First-principles data

We ran AM05 on cubic YSeCl [F$\bar{4}$3m, #216] (lattice fixed to that of LaSeCl) and found that its onset of strong absorption (10 per μm) is 2.969 eV, its reflectance at 589 nm is 22.10 %, its refractive index at 589 nm is 2.774, its extinction coefficient at 589 nm is 0.000, its refractive index at 193 nm is 1.411 and its extinction coefficient at 193 nm is 1.503.